First-principles data

Si⁰–Si²⁺–O diffusion pathway for boron in the +1 charge state at the interface between (001) silicon and SiO2 (model A, entry 47: Si–Si = 2.36 Å, Si–O–Si = 147°)
functional: PET-MAD (a learned potential)
formation energy relative to the atom in crystalline Si and a host with the same charge: 2.68 eV
migration barrier: 1.71 eV

O hopping along C(for Si²⁺)-Si³⁺-O at a Si(001)/SiO2 interface, model B (entry 16: Si-Si 2.32 Å, Si-O-Si 138°) at +2.0% strain with charge +1
functional: PET-MAD (a learned potential)
formation energy relative to the atom in crystalline Si and a host with the same charge: -0.881 eV
energy change in the hop: 5.46 eV

He hopping along O-Si⁴⁺-O at a Si(001)/SiO2 interface, model B (around 15: Si-O-Si 143° and 135°) at -1.5% strain with charge +1
functional: PET-MAD (a learned potential)
formation energy relative to the atom in crystalline Si and a host with the same charge: -1.17 eV
energy change in the hop: -0.0114 eV

B hopping along Si³⁺-O-Ge(for Si⁴⁺) at a Si(110)/SiO2 interface, model E (across 2: Si-O-Si 121°) with charge +1
functional: PET-MAD (a learned potential)
formation energy relative to the atom in crystalline Si and a host with the same charge: 3.01 eV
energy change in the hop: -0.667 eV